## Co1 Pt8 (I4/mmm, no. 139)
r²SCAN results
spin polarization P close to the Fermi level: -16.95 %
highest spin moment of any atom: 2.344 μB

## Al1 H2 I5 (P1, no. 1)
HSE06+D3 results
ρ<sub>calc</sub>: 3.534 g/cm3
average nearest-neighbor distance ⟨d<sub>NN</sub>⟩: 2.048 angstrom
lattice constant a: 6.128 angstrom
b-axis lattice constant: 7.671 angstrom
lattice parameter c: 7.635 angstrom
average I-site bond length (first coordination sphere): 2.230 angstrom

## Re3 Ta1 Ti2 (P3m1, no. 156)
optB88-vdW results
remark: doubtful: it includes the strain energy of another functional's geometry
formation energy from the elements: -0.34 eV/atom

## As1 Cs1 P1 Rb1 Zn2 (C2/m, no. 12)
PET-MAD-S 1.6 (machine-learned potential) results
arithmetic mean of the Voigt and Reuss shear moduli: 25.65 GPa
Young's modulus E in the Hill approximation: 62.20 GPa
frequency of the highest optical mode at Γ in the computed cell: 315.1 cm⁻¹
mixing enthalpy with respect to P-3m1 RbCsZn<sub>2</sub>P<sub>2</sub> and P-3m1 RbCsZn<sub>2</sub>As<sub>2</sub>: 2.824 meV per atom
VRH Poisson's ratio: 0.212
aggregate compressional wave velocity V<sub>P</sub>: 3.967 km s⁻¹

## In1 Ru2 Ta1 (Fm-3m, no. 225), at the lattice parameters of TaRu<sub>2</sub>Al
HSE results
remark: doubtful
calculated VBM–CBM gap: 0.23 eV

## Ga2 In2 P3 Sb1 (Amm2, no. 38)
r2SCAN+SOC results
formation energy from the elements: -0.32 eV/atom

## Ga2 In1 N5 Sc2 (C2/m, no. 12)
PET-OMAD-S (machine-learned potential) results
arithmetic mean of the Voigt and Reuss shear moduli: 108.6 GPa
Young's modulus E in the Hill approximation: 274.7 GPa
VRH Poisson's ratio: 0.265
aggregate compressional wave velocity V<sub>P</sub>: 7.300 km s⁻¹
polycrystalline transverse sound velocity: 4.130 km s⁻¹
Debye temperature (elastic): 618.6 K

## Hg2 S4 Se3 Zn5 (R3m, no. 160)
r²SCAN results
remark: doubtful: the gap is so narrow that the bands may be inverted
reciprocal of the direction-averaged inverse hole effective mass: 0.274 m_0

## Be1 Bi4 Cd1 Ge2 (I-4, no. 82)
SG4 results
DOS near E<sub>F</sub> (about ±0.2 eV): 0.136 states/eV per atom

## Ag1 Ba2 N1 (R3m, no. 160)
r2SCAN-L results
calculated lowest direct band-gap energy E<sub>dir</sub>: 0.865 eV

## TeP2O6F2 (P-3), +1% biaxial strain in the (0001) plane
r2SCANh results
calculated VBM–CBM gap: 4.94 eV

## Al4 Cu1 Ga1 O8 (R3m, no. 160)
MACE-MPA-0 (machine-learned potential) results
arithmetic mean of the Voigt and Reuss shear moduli: 87.96 GPa
Young's modulus E in the Hill approximation: 230.0 GPa
frequency of the highest optical mode at Γ in the computed cell: 736.5 cm⁻¹
mixing enthalpy with respect to F-43m CuGa<sub>5</sub>O<sub>8</sub> and F-43m CuAl<sub>5</sub>O<sub>8</sub>: 14.22 meV per atom
VRH Poisson's ratio: 0.307
aggregate compressional wave velocity V<sub>P</sub>: 8.408 km s⁻¹